When the (11-20) surface of NiAs-type CrSb (P63/mmc) (4.0 Å film) is calculated with DFT (PBE), the surface energy is 0.72 J/m2.

We ran PBE+D3(BJ) on the (010) surface of Al6As5P (Cm) (6.0 Å film) (remark: doubtful: it includes the strain energy of another functional's geometry) and found that its surface energy is 1.03 J/m2.